First-principles data

Formula, System, Theory, Remark, "E_a(molecular desorption, 250 °C) in the Arrhenius rate law [eV]", log10 k_des (k_des in s⁻¹) for desorption of the intact molecule at 150 °C, log10 k_des (k_des in s⁻¹) for desorption of the intact molecule at 250 °C, log10 k_des (k_des in s⁻¹) for desorption of the intact molecule at 350 °C
amorphous SiO2 film surface with an areal OH density of 4.1/nm², "HfCl4 adsorbed on a full inhibitor layer of tris(dimethylamino)(methyl)silane (bound by SiMe(NMe2)3 + H* → SiC5H15N2* + C2H7N; 1.4 per nm²), 1.45 nm² periodic slab model", transition-state theory on ωB97M-V//r2SCAN+rVV10, not checked against measurements; one patch of a glass that a learned potential made; the slab has a lower form; with estimated vibrations, 0.90, 6.5, 8.5, 9.9